trigonal ordered Hf$_{0.25}$Zr$_{0.75}$Se$_{2}$ in #164, (0001) biaxial strain, ε = +1% by r2SCAN+rVV10 -> E$_{strain}$ 2.201 meV/atom, mean in-plane normal stress in the tension-positive convention 1.358 GPa
wurtzite boron nitride, under biaxial strain of +3% in the (0001) plane, other dimensions fixed by non-SCC DFTB (tight binding) -> E$_{strain}$ 24.04 meV/atom, mean in-plane normal stress in the tension-positive convention 18.53 GPa
monoclinic Hf$_{2}$SnZrSi$_{2}$O$_{12}$ in #5, uniaxial strain ε = -3% along [010] by LDA -> E$_{strain}$ 2.232 meV/atom, uniaxial stress (tension positive) -1.109 GPa
CdSb in Pbca, +1.5% biaxial strain in the (001) plane, other dimensions held by PBE+D3 -> E$_{strain}$ 4.140 meV/atom, mean in-plane normal stress in the tension-positive convention 1.442 GPa
Hf2ZrTiO8 in C222, +0.8% uniaxial strain along [001] by r²SCAN -> E$_{strain}$ 0.354 meV/atom, uniaxial stress (tension positive) 1.123 GPa
orthorhombic hafnia (HfO$_{2}$) in #29, (001) biaxial strain, ε = -0.75% by PET-OMAD-S (machine-learned potential) -> E$_{strain}$ 1.846 meV/atom, mean in-plane normal stress in the tension-positive convention -3.642 GPa
rhodochrosite (MnCO3) in R-3c, -1% uniaxial strain along [11-20] by PET-OMat-S (machine-learned potential) -> E$_{strain}$ 0.544 meV/atom, uniaxial stress (tension positive) -1.575 GPa
monoclinic ordered LaTa$_{0.5}$Nb$_{0.5}$O$_{4}$ in #5, under biaxial strain of -2.25% in the (100) plane, other dimensions fixed by r²SCAN -> E$_{strain}$ 14.53 meV/atom, mean in-plane normal stress in the tension-positive convention -7.512 GPa
orthorhombic TiF$_{2}$Br$_{2}$ in #65, (010) biaxial strain, ε = +1.6% by PBE+D3(BJ) -> E$_{strain}$ 5.036 meV/atom, mean in-plane normal stress in the tension-positive convention 2.169 GPa
rhombohedral ordered NaTa$_{0.5}$Nb$_{0.5}$O$_{3}$ in #148, uniaxial strain ε = -2% along [0001] by PET-MAD-S 1.6 (machine-learned potential) -> E$_{strain}$ 3.039 meV/atom, uniaxial stress (tension positive) -4.086 GPa
trigonal Sn$_{5}$SiGe$_{6}$ in #157, (0001) biaxial strain, ε = -1% by GGA-PBE -> E$_{strain}$ 1.799 meV/atom, mean in-plane normal stress in the tension-positive convention -1.127 GPa
orthorhombic NiPtCo$_{2}$Fe$_{4}$ in #38, uniaxial strain ε = -3.6% along [100] by EAM (force field) (remark: doubtful: it relaxed to a cell whose proportions differ from the given one's by over 8%) -> E$_{strain}$ 3.988 meV/atom, uniaxial stress (tension positive) -3.078 GPa
monoclinic VTi$_{2}$HfO$_{8}$ in #3, uniaxial strain ε = -1% along [010] by PET-OMat-S (machine-learned potential) -> E$_{strain}$ 0.551 meV/atom, uniaxial stress (tension positive) -1.410 GPa
rhombohedral antimony(III) telluride (Sb$_{2}$Te$_{3}$) in #166, (0001) biaxial strain, ε = -3% by PBE+D3(BJ) (remark: doubtful) -> E$_{strain}$ 12.63 meV/atom
wurtzite zinc sulphide, (0001) biaxial strain, ε = -1.6% by Stillinger-Weber (force field) -> E$_{strain}$ 3.969 meV/atom, mean in-plane normal stress in the tension-positive convention -2.246 GPa
InGaAs2 in Cm, +1.6% uniaxial strain along [010] by GGA-PBE -> E$_{strain}$ 1.558 meV/atom, uniaxial stress (tension positive) 1.204 GPa
monoclinic NbAlLu$_{4}$O$_{10}$ in #9, (100) biaxial strain, ε = -3.6% by GGA-PBE -> E$_{strain}$ 10.85 meV/atom, mean in-plane normal stress in the tension-positive convention -0.476 GPa
cubic sodium hydride (NaH) in #225, (001) biaxial strain, ε = -2.25% by GGA-PBE -> E$_{strain}$ 2.914 meV/atom, mean in-plane normal stress in the tension-positive convention -1.653 GPa
orthorhombic SnPb$_{7}$S$_{4}$Se$_{4}$ in #65, (100) biaxial strain, ε = -1% by GGA-PBEsol -> E$_{strain}$ 1.891 meV/atom, mean in-plane normal stress in the tension-positive convention -1.108 GPa
monoclinic TiZr$_{2}$GeO$_{8}$ in #8, (100) biaxial strain, ε = +1% by PET-OMAD-S (machine-learned potential) -> E$_{strain}$ 1.659 meV/atom, mean in-plane normal stress in the tension-positive convention 2.022 GPa
tetragonal Pb$_{4}$Pt in #125, (100) biaxial strain, ε = -1.5% by EAM (force field) -> E$_{strain}$ 1.095 meV/atom, mean in-plane normal stress in the tension-positive convention -0.386 GPa
tetragonal MgSr$_{4}$Li in #97, (100) biaxial strain, ε = +1.5% by MACE-MPA-0 (machine-learned potential) -> E$_{strain}$ 1.378 meV/atom, mean in-plane normal stress in the tension-positive convention 0.335 GPa
monoclinic RuPd$_{3}$Pt$_{2}$Si$_{3}$ in #6, -2.25% strain along [100], no Poisson relaxation by PET-OMat-S (machine-learned potential) -> E$_{strain}$ 6.527 meV/atom, uniaxial stress (tension positive) -6.443 GPa
tetragonal Ru$_{2}$NbMo in #139, sheared by +3.6% between the [001] and [110] axes by PET-MAD-S 1.6 (machine-learned potential) -> E$_{strain}$ 2.487 meV/atom, shear stress component 1.455 GPa
orthorhombic ordered W$_{0.5}$Mo$_{0.5}$N in #58, (001) biaxial strain, ε = -1.6% by GGA-PBE (remark: doubtful) -> E$_{strain}$ 12.01 meV/atom
MgZnO2 in Pmn21, +0.8% biaxial strain in the (001) plane by GGA-PBE -> E$_{strain}$ 0.952 meV/atom, mean in-plane normal stress in the tension-positive convention 1.571 GPa
tetragonal CuLiBr$_{2}$ in #115, (001) biaxial strain, ε = +0.75% by PBE+D3 (remark: doubtful: it relaxed to a cell whose proportions differ from the given one's by over 8%) -> E$_{strain}$ 0.077 meV/atom, mean in-plane normal stress in the tension-positive convention 0.075 GPa
CuPt-ordered In$_{0.5}$Al$_{0.5}$P in #160, +2.25% strain along [11-20], no Poisson relaxation by LDA (remark: doubtful: it includes the strain energy of another functional's geometry) -> E$_{strain}$ 16.81 meV/atom
tetragonal ruthenium sesquisilicide, (001) biaxial strain, ε = -0.75% by SevenNet-l3i5 (machine-learned potential) -> E$_{strain}$ 1.546 meV/atom, mean in-plane normal stress in the tension-positive convention -2.260 GPa
GeBi2Te4, sheet, -1% biaxial strain in its plane by vdW-DF-cx -> E$_{strain}$ 1.252 meV/atom, average in-plane stress (tensile positive) -0.984 N/m
tetragonal ordered Sn$_{0.5}$Ge$_{0.5}$C$_{7}$ in #115, (001) biaxial strain, ε = +0.5% by GGA-PBE -> E$_{strain}$ 0.776 meV/atom, mean in-plane normal stress in the tension-positive convention 3.227 GPa
cubic Hf$_{2}$SiN$_{4}$ in #227, under biaxial strain of +3% in the (111) plane, other dimensions fixed by r²SCAN -> E$_{strain}$ 36.82 meV/atom, mean in-plane normal stress in the tension-positive convention 16.34 GPa